Calculated properties

According to r2SCAN+rVV10, the reaction Si-C + HF → Si-F + H-C of one molecule with one Si-C bond in a-SiC:H with 42 at.% H (modeled as Si40C44H60) (at one 1.89 Å bond picked as typical, with the attacked Si bonded to 4 C, and the leaving C to 2 H and 2 Si at angles of 105°, 107° and 115° to the bond, at the transition state) (remark: the glass is a bond-switching model; the highest of 2 saddles; a higher saddle may lie on the way) has a Bader charge on the attacked Si atom of 2.64 e, a Bader charge of the leaving carbon of -0.76 e, an AIM charge on the fluorine atom from the reactant molecule of -0.83 e and a Bader charge of the transferred hydrogen of 0.09 e.

According to r2SCAN+rVV10, a shorted capacitor of tetragonal (P4mm) BaTiO3 (001) between Ni-ended NiAl(001) electrodes (17 cation planes thick, ending in BaO, CsCl-type NiAl strained to fit the film, abrupt single-domain model) (remark: not checked against measurements) has an out-of-plane electric field E_film (negative if opposed to the polarization P) of -0.7 MV/cm.

At the r2SCAN-D4//PBE0-D3(BJ) level, the gas-phase reaction Si(NHiPr)(NMe2)3 → Si(NH2)(NMe2)3 + propene (remark: not checked against measurements) shows a reaction enthalpy ΔH_r at T = 298 K of 71.7 kJ/mol.

At the RPBE//r2SCAN+rVV10 level, the removal of one surface atom as SiF4(g) on rearranged form of amorphous Si3N4 with F and NH, after replacing 2.6 N per nm² by 3 F each (1.16 nm² cell) (remark: not checked against measurements; a rebuilt layer, which a real surface needn't reach; an upper bound; one patch of a glass that a learned potential made) shows a lowest-energy removal cost among the sites examined, any ligands taken off the surface of 1.65 eV.

At the DD-r2SCAN level, the (Ga_Si + H_i) complex in alpha-quartz silica (P3_221) (net spin 0 μB at charge 0 and 1 μB at charge -1) (remark: it has rearranged away from the named sites; one charge is never the lowest (negative U); from an extrapolated curve; such values missed their lab check) shows a reorganization energy in charge state -1, from the optimized geometry of charge state 0 of 2.91 eV.

According to ωB97M-V//ωB97X-D3(BJ), the gas-phase dissociation BeI2⁺ → BeI + I⁺ (remark: not checked against measurements) has a reaction energy for dissociation at 0 K of 4.52 eV.

At the ωB97M-V//ωB97X-D3(BJ) level, the gas-phase electron-impact dissociative ionization e + SiF2BrI → SiF2I⁺ + Br + 2e (remark: not checked against measurements) shows a thermochemical threshold at 0 K of 12.06 eV.

According to r2SCAN on HSE06 geometries, O on N's site next to a vacancy of Al in wurtzite AlN (P63mc) (charge 0, spin 1, about Cs symmetry, nucleus: N with 3 Al at 1.87 to 1.88 Å, with the most spin, mean of 2 alike) (remark: in a test radical the isotropic part was over 25% off the all-electron value) has an a_iso(¹⁴N) of 24.1 MHz and a nitrogen-14 anisotropic hyperfine parameter (A∥ − a)/2 of 16.6 MHz.

At the rev-vdW-DF2 level, H loss from adsorbed SiHCl3 to give SiCl3* and H* on the Co/Si termination of CoSi(100) after preadsorption of 7.7 O atoms nm⁻² (1.17 nm² cell) (remark: this method missed its lab check on clean surfaces' barriers; the surface itself rearranges; the layer rearranges into a lower form than its reference; an adsorbed state may be short-lived; it may split as it lands; the layer has a lower arrangement that the search missed; counts from the reactant's rearranged layer; the barrier may be too low, as DFT didn't follow the whole path) shows a forward barrier E_a,fwd, referenced to the adsorbed reactant of 0.26 eV.

At the HSE06-D3(BJ)//r2SCAN+rVV10 level, the reaction H2(g) → H* + H* (dissociative adsorption; H goes to the N rest atom and H to the Ga adatom) at an adatom and the nearest rest atom (bare Ga and bare N) on clean GaN(000-1)-(2×2) surface with Ga adatoms (1.05 nm² cell) (remark: r2SCAN+rVV10 missed its lab check on barriers) shows a transition-state energy relative to the adsorbed state of 0.31 eV, an apparent barrier referenced to separated reactants of 0.17 eV and an activation energy for the back reaction of 3.24 eV.

At the GGA-PBEsol level, L21 ScPd2In (r2SCAN structure) (remark: the lattice has imaginary phonons at 295 K in one or more functionals) shows a ballistic-limit conductance per cross-sectional area, current crossing the (001) plane of 0.691 ×10¹⁵ S/m², a ballistic-limit conductance per cross-sectional area, current crossing the (110) plane of 0.753 ×10¹⁵ S/m² and a ballistic-limit conductance per cross-sectional area, current crossing the (111) plane of 0.803 ×10¹⁵ S/m².

At the r2SCAN ΔSCF on r2SCAN+rVV10 geometries level, a Br atom (bonded to Ga of the surface; accepting an H bond from O) of reacted HBr (split into Br (on Ga) and H (on O)) on a-InGaZnO4 (6.9 OH/nm²) (coverage 0.86 per nm²) (remark: not checked against measurements; one small patch, and a learned potential made the glass; the surface is metastable, as it has a lower form; other products may be lower) shows a ΔBE(Br 3d5/2) vs. Br bonded to H in HBr(g) of -3.28 eV, a ΔBE_initial(Br 3d5/2) vs. Br bonded to H in HBr(g) of -1.22 eV and a final-state relaxation contribution to the Br 3d5/2 chemical shift from bromine bonded to hydrogen in the free HBr molecule of -2.06 eV.